[r²SCAN] ordered Mg0.75Zn0.25O (I4/mmm, No. 139): mass density = 4.46 g/cc, ΔE vs. competing phases = 22 meV per atom, atomization energy per atom = 4.86 eV atom⁻¹
[r²SCAN] Na2 O6 Si1 Te1 (R3, No. 146): mass density = 4.35 g/cc, atomization energy per atom = 4.59 eV atom⁻¹
[PBE] Al1 Cs1 Sc5 Te2 (P4/mmm, No. 123): mass density = 4.03 g/cc, ΔE vs. competing phases = 62 meV per atom, atomization energy per atom = 3.93 eV atom⁻¹, DOS at the Fermi level = 1.01 per eV per atom
[r2SCAN+rVV10] Al1 Sb1: mass density = 4.23 g/cc, ΔE vs. competing phases = -238 meV per atom, atomization energy per atom = 3.51 eV atom⁻¹ [experiment: density 4.26 g/cm³ (300 K), cohesive energy 160 kcal/mol]
[r²SCAN] Bi2 O6 U1 (P-3m1, No. 164): mass density = 9.99 g/cc, ΔE vs. competing phases = 22 meV per atom, atomization energy per atom = 5.21 eV atom⁻¹
[r2SCAN+rVV10] Ce1 Cs1 F1 O2 (P4/mmm, No. 123): mass density = 5.85 g/cc, ΔE vs. competing phases = 142 meV per atom, atomization energy per atom = 5.63 eV atom⁻¹
[r²SCAN] scheelite-type AgTcO4 (I4_1/a, No. 88): mass density = 5.52 g/cc, ΔE vs. competing phases = -154 meV per atom, atomization energy per atom = 4.64 eV atom⁻¹
[r²SCAN] Ba1 Mg1 O5 Sm2 (P4/mbm, No. 127): mass density = 6.95 g/cc
[r²SCAN] NdLuNi2C4 (Amm2): mass density = 8.16 g/cc, ΔE vs. competing phases = -7 meV per atom, DOS at the Fermi level = 0.23 per eV per atom
[r2SCAN+rVV10] In1 Mo3 Se3 (P6_3/m, No. 176): mass density = 6.92 g/cc, ΔE vs. competing phases = 6 meV per atom, atomization energy per atom = 4.61 eV atom⁻¹
[r²SCAN] Ca2LaNbO6 (R3): mass density = 4.86 g/cc, ΔE vs. competing phases = 15 meV per atom, atomization energy per atom = 6.50 eV atom⁻¹
[r²SCAN] Hf2 Pd1 S6 (P-3m1, No. 164): mass density = 5.41 g/cc, ΔE vs. competing phases = 43 meV per atom, atomization energy per atom = 5.11 eV atom⁻¹